First-principles data

ωB97M-V/SMD//B3LYP-D4 run on third reaction intermediate for HF2⁻-induced rupture of the Si-N bond in a SiF3-N(SiH3)2 cluster representing silicon nitride, in aqueous solution, 4 further explicit waters, etchant at 1 mol/L, associative path; at this point: adduct finished: Si-N Wiberg bond order (bond to the leaving group) = 0.41, intrinsic atomic orbital charge on the central Si = 1.98 e, intrinsic atomic orbital charge on the leaving N = -1.10 e
LDA run on Janus monolayer Si2SSe of SnS type with Si–S in the top sublayer and Si–Se in the bottom sublayer, in a form with the polar displacement along the diagonal, on its own relaxed lattice (remark: not checked against measurements; the gap closes away from the polar form, so it's sensitive to the k-mesh; the gap closes, so it's sensitive to the k-mesh) finished: energy relative to the polar form = 34.50 meV per 4-atom cell
r2SCAN+rVV10 run on polar orthorhombic HfO2 (space group 29) with cation-site Sc at 12.5% and compensating O vacancies on 3.12% of the O sublattice, (001) film at 0% biaxial strain, one quasi-random Hf28Sc4O62 cell, uniform polarization reversal through the tetragonal structure (remark: the tetragonal structure is distorted) finished: mean travel of the anions relative to the cations = 0.469 Å, effective charge of an anion over its travel = -1.95 e
B2GP-PLYP-D3(BJ)//ωB97X-D3(BJ) run on gas-phase ion-pair formation e⁻ + ScCp2(SH) → ScCp(SH)⁺ + Cp⁻ + e⁻ (remark: not checked against measurements) finished: thermochemical threshold energy at 0 K = 8.63 eV
rev-vdW-DF2 on r2SCAN+rVV10 geometries run on one cadmium atom on an unsupported hexagonal BN monolayer with a 21.8° tilt boundary of five- and seven-membered rings, with N-N bonds (remark: not checked against measurements) finished: barrier to pass through the sheet from where it lands (from above) = 5.40 eV, barrier to pass through the sheet from where it lands (from below) = 5.35 eV
r2SCAN run on a-InGaO (In:Ga = 3:1), In atom (bonded to 6 O; 3.14 Å from the defect) at interstitial H (charge -1; as H on metal; nearest metals In at 1.8 Å, In at 1.9 Å, Ga at 2.8 Å, In at 3.1 Å and In at 3.4 Å) (remark: not checked against measurements; a learned potential made the glass; usually not the lowest form at this charge; without the cell's charged background, about 0.2 eV higher per unit of positive charge; with the core hole its sign may differ) finished: initial-state In 1s binding-energy shift (relative to its element's mean in the defect-free film) = -0.36 eV, initial-state In 1s binding-energy shift (relative to the same atom without the defect) = -0.04 eV
r2SCAN run on a-GaZnO (Ga:Zn = 1:1), Zn atom (neighbours O at 1.96, 2.00 and 2.02 Å; H at 1.65 Å; nearest metal Zn at 2.93 Å; 1.65 Å from the defect) at interstitial H (charge -1; as H on metal; nearest metals Zn at 1.7 Å, Zn at 1.7 Å, Zn at 3.2 Å, Ga at 3.3 Å and Ga at 3.3 Å) (remark: not checked against measurements; a learned potential made the glass; usually not the lowest form at this charge; without the cell's charged background, about 0.2 eV higher per unit of positive charge; with the core hole its sign may differ) finished: initial-state Zn 1s binding-energy shift (relative to its element's mean in the defect-free film) = 0.36 eV, initial-state Zn 1s binding-energy shift (relative to the same atom without the defect) = 0.51 eV
r2SCAN with a full core hole run on a-GaZnO (Ga:Zn = 2:1), mean spectrum of 8 random O atoms, defect-free, quenched sample 2, 1 eV broadening, energy scale calibrated to ZnO's measured peak (remark: not checked against measurements; a learned potential made the glass) finished: peak cross-section of the O K-edge absorption (the only peak) = 1.10 Mb